crystal & symmetry & functional & remark & Cs2Mg2Br3I3–Cs2Mg2Cl3I3 mixing energy (Pm endmembers as reference) [meV per atom] \\
\hline
Cs2Mg2BrCl2I3 & Pm & LDA & doubtful: it includes the strain energy of another functional's geometry & -2.959 \\